DFT results

According to PBE+D3(BJ), Ba₂Sn(010) surface (#62) (5.5 Å thick film) has a work function of 2.11 eV.